Calculated properties

| formula | system | theory | remark | result |
|---|---|---|---|---|
| the gas-phase reaction AlMeCl2(py) → AlMeCl2 + pyridine | py: pyridine | a collision-limit estimate on r2SCAN-D4//PBE0-D3(BJ) | not checked against measurements | log10 of the upper-bound first-order rate constant (s⁻¹) in the high-pressure limit at 200 °C 2.2; log10 of the upper-bound first-order rate constant (s⁻¹) in the high-pressure limit at 300 °C 5.0; log10 of the upper-bound first-order rate constant (s⁻¹) in the high-pressure limit at 400 °C 7.0 |
| 4L-WSe2 (AbA CaC AbA BcB) | bottom-up stacking notation, uppercase anions | rev-vdW-DF2 | not checked against measurements | interlayer spacing between layers 1 and 2 from the bottom (nearest atomic planes) 3.184 Å; interlayer spacing between layers 2 and 3 from the bottom (nearest atomic planes) 3.184 Å; interlayer spacing between layers 3 and 4 from the bottom (nearest atomic planes) 3.183 Å |
| the gas-phase dissociative electron attachment e⁻ + Mo(CO)5(CNMe) → Mo(CO)5 + CNMe⁻ (as loosely held pieces) | CNMe: methyl isocyanide | r2SCAN-D4//ωB97X-D3(BJ) | not checked against measurements | thermochemical threshold E_th(0 K) 2.01 eV |
| the transition state of the gas-phase reaction Ru(tmm)(CO)2 + HOSiH2OSiH2OH → RuH(OSiH2OSiH2OH)(tmm)(CO)2 | triplet path; second reactant: a molecular model of a pair of neighbouring silanols; surface modeled: silica; tmm: trimethylenemethane | ωB97X-D3(BJ) | - | breaking H–O bond length 1.48 Å; H-O Mayer bond order (breaking bond) 0.25; length of the forming Ru–H bond 1.65 Å; Ru–H Mayer bond order (forming bond) 0.61; length of the forming Ru–O bond 2.12 Å; Ru–O Mayer bond order (forming bond) 0.38 |
| a-SiCN:H with 39 at.% H (modeled as Si36N22C28H54) | reaction Si-N + HF → Si-F + H-N of one molecule with one Si-N bond, at one 1.72 Å bond taken as typical, where the attacked silicon bonds to 3 N and 1 C and the departing nitrogen to 1 H and 2 Si, making angles of 118° and 128° with the bond | PBE0-D3(BJ) on r2SCAN+rVV10 geometries | not checked against measurements; the glass is a bond-switching model | energy of the pre-reaction complex relative to the gas-phase molecule and the bare glass -0.30 eV |
| dissociation of gas-phase NHBr2 on electron capture into neutral H and a loose fragment complex of overall formula NBr2⁻ | - | B2GP-PLYP-D3(BJ)//ωB97X-D3(BJ) | not checked against measurements | thermochemical threshold E_th(0 K) 1.12 eV |
| amorphous Ga2O3 | Ga atom (bonded to 5 O; 3.36 Å from the defect) at an O vacancy holding two H (charge 0; as two H on metals; the missing O was bonded to 4 Ga; nearest metals Ga at 1.8 Å, Ga at 2.1 Å, Ga at 2.2 Å, Ga at 2.3 Å and Ga at 3.2 Å) | HSE06 on r2SCAN geometries | such values missed their lab check; a learned potential made the glass | ⁷¹Ga C_Q -16.0 MHz |
| Si(110) surface covered with adsorbed hydrogen | reaction Ge2H6(g) + H* → GeH3* + GeH4(g) (exchange with a surface group; the molecule's Ge atom gives one of its own H atoms to the leaving group, and takes the surface's) at a surface Si atom, lateral cell area of 1.25 nm² | transition-state theory on RPBE//r2SCAN+rVV10 | not checked against measurements; a lower path may exist | decadic logarithm of the rate per available site in 1/s, from the gas phase over the barrier, at 1 Torr and 400 °C -8.7; decadic logarithm of the rate per available site in 1/s, from the gas phase over the barrier, at 1 Torr and 600 °C -5.8; decadic logarithm of the rate per available site in 1/s, from the gas phase over the barrier, at 1 Torr and 800 °C -4.0; decadic logarithm of the rate per available site in 1/s, from the gas phase over the barrier, at 1 Torr and 1000 °C -2.7 |
| low-density SiO2 glass | reaction Si-O + HF → Si-F + H-O of one molecule with one Si-O bond, one bond selected for low E_TS, r = 1.62 Å, CN(attacked Si) = 4 O, CN(leaving O) = 2 Si, θ(Si–O–Si) = 129° | r2SCAN+rVV10 | this method missed its lab check on reaction energies; the glass is a bond-switching model; the attacked bond doesn't fully break | ΔE_r with respect to the isolated gas molecule and the empty glass host (exothermic if < 0) -0.09 eV |
| gaseous Mo(SiH3)F5⁻ | doublet, anion of: pentafluoro(silyl)molybdenum | ωB97X-D3(BJ) | - | largest fluorine–molybdenum–silicon bond angle 146 ° |
| W native oxide, modeled as a-WO3 with 4.1 OH/nm² | reaction O-H* + MoO2Cl2 → O-MoO2Cl* + HCl at a full inhibitor layer of ethanol (bound by EtOH + OH* → C2H5O* + H2O; 3.4 per nm²), less one molecule per cell,, A = 1.46 nm², P = 10 Pa | transition-state theory on rev-vdW-DF2//r2SCAN+rVV10 | not checked against measurements; from a constrained structure, not a true saddle; one patch of a glass that a learned potential made; with estimated vibrations | activation energy of the reaction from the adsorbed state, from the local Arrhenius slope at 400 °C 0.63 eV; lg(k/s⁻¹) for the reaction starting from the adsorbed state, 400 °C 8.5; log10 of the backward rate constant (s⁻¹) at 400 °C 9.9; lg of the reactive collision probability at the surface at 400 °C -5.5 |
| aqueous equilibrium [TaF6]⁻ + F⁻ ⇌ [TaF7]²⁻ | - | ωB97M-V/SMD//B3LYP-D4 with no outer waters | this method missed its lab check; the method's mean absolute error on like measurements is 8.1 log units | common logarithm of the equilibrium binding constant at 25 °C 8.5; ΔG°_rxn(25 °C) -48.6 kJ mol⁻¹ |
| silver (100) surface, bare before adsorption, with 12.0 × 10¹⁴ Cl atoms/cm² adsorbed | removal of one surface atom as Ag(g), A = 1.33 nm² per surface cell | RPBE//r2SCAN+rVV10 | not checked against measurements; a rebuilt layer, which a real surface needn't reach; an upper bound | ΔE_rem (minimum over sites found, any ligands supplied by the surface) 1.90 eV |
| gas-phase dissociation Co(EtCp)H⁺ (rearranged) → CoH + EtCp⁺ | - | ωB97M-V//ωB97X-D3(BJ) | not checked against measurements; a ground state's spin is unsure | dissociation energy D_0 3.85 eV |
| amorphous In-Ga-Zn oxide (In:Ga:Zn = 1:3:2) | O atom (of a hydroxyl; neighbours Zn at 2.01 Å (which has 4 O), Ga at 2.03 Å (4 O); H at 0.984 Å; 0.98 Å from the defect) at interstitial H (charge -1; as a hydroxyl; nearest metals Zn at 2.6 Å, Ga at 2.6 Å, Ga at 2.7 Å, In at 3.3 Å and In at 3.3 Å) | LAK ΔSCF on r2SCAN geometries | a learned potential made the glass; metals trap two of the electrons, and in HSE06 such forms are almost never as stable as charge +1; without the cell's charged background, about 0.2 eV higher per unit of positive charge | core-electron binding energy shift ΔCEBE of O 1s from the O mean in the defect-free film 1.03 eV |
| the reaction cyclo[CH(CH2CH3)CH2CH2CH2CH2]* → cyclo[C(CH2CH3)CH2CH2CH2CH2]* + H* on Si-terminated NiSi2(111) | - | harmonic transition-state theory on optB88-vdW//rev-vdW-DF2 | the same calculation in rev-vdW-DF2 missed its lab check on barriers | log10 k_fwd (s⁻¹) at 200 °C -4.2; log10 k_fwd (s⁻¹) at 300 °C -1.4; log10 k_fwd (s⁻¹) at 400 °C 0.7; log10(k_rev/s⁻¹) at 300 °C, per site at unit coverages -2.6; log10 γ at 300 °C, γ = reaction probability per gas-surface collision -12.6 |
| reaction cyclo[CH(Si)CHCHCHCH]* → (Cp)* + Si* on Si-terminated IrSi(011) (axes b < a < c) | - | rev-vdW-DF2 | not checked against measurements | reaction energy E_rxn, non-interacting separate adsorbates 0.07 eV |
| one Ru atom on free-standing monolayer 1H-WSe2 with O in place of one Se of the upper face | where it lands from below | r2SCAN+rVV10 | this method missed its lab check | height relative to the layer mid-plane (negative below) -2.79 Å |
| N_O in amorphous In-Ga-Zn-O (In:Ga:Zn = 2:1:1) | O site, original bond lengths 1.87 Å (Ga), 2.05 Å (In), 2.14 Å (In) | DFT (r2SCAN) | a learned potential made the glass; not checked against measurements, and a related check on crystals missed; a single hole may be bound too weakly; one site in one model; the holes would rather be in the valence band | (0/+) level's depth below the conduction band minimum 1.23 eV; (0/+) level relative to the valence band maximum -0.18 eV |
| rock-salt MgO with 1 Ba for Mg in 16 formula units | stress-free | DFT (LDA) | not checked against measurements | energy relative to 0.937 rock-salt MgO + 0.063 rock-salt BaO 285.3 meV per formula unit |
| third transition state in the aqueous cleavage of the Si-O bond of SiF3-OSi(OH)3 (a cluster model of SiO2) by OH⁻ with N(CH3)4⁺ | 3 further explicit waters, etchant at 1 mol/L, its parts already together, associative path; at this point: 3 H transfers | ωB97M-V/SMD//B3LYP-D4 | - | Wiberg bond index of the Si–O bond to the leaving group 0.46; IAO-derived charge of the silicon center 1.92 e; q_IAO(leaving O) -0.99 e |
| loss of one Ga atom from Ga(OSiH3) to give SiH3O in the gas phase | - | B2GP-PLYP-D3(BJ)//ωB97X-D3(BJ) | not checked against measurements | D_0 5.15 eV |
| freestanding ZrO2 membrane with (100) faces and 6 cation layers, derived from the cubic Fm-3m polymorph | adsorbate-free, no symmetry breaking allowed | r2SCAN+rVV10 | not checked against measurements; keeps its phase only while its symmetry is held; the k-mesh can miss a band edge | bulk-referenced electron affinity (average of the two surfaces) 4.04 eV |
| amorphous In-Ga-Zn-O (In:Ga:Zn = 1:1:4) | In atom (with a share of the trapped electrons; neighbours O at 2.08, 2.12, 2.17 and 2.17 Å; nearest metal Ga at 2.77 Å; 2.55 Å from the defect) at an O vacancy holding one H (charge -1; as H on metal; the missing O was bonded to 1 In and 2 Zn; nearest metals Zn at 1.9 Å, Zn at 1.9 Å, In at 2.5 Å, Zn at 3.0 Å and Ga at 3.1 Å) | DFT (r2SCAN) | a learned potential made the glass; metals trap two of the electrons, and in HSE06 such forms are almost never as stable as charge +1; includes a lasting rearrangement of the glass | gain ΔN_s in sphere-integrated s-state occupation, referenced to the same atom in the defect-free system 0.08 |